| Formula | Symmetry | Method | Bulk modulus [GPa] |
|---|---|---|---|
| tetragonal IrPd₃Pt₄ | I4/mmm, No. 139 | r2SCAN | 248 |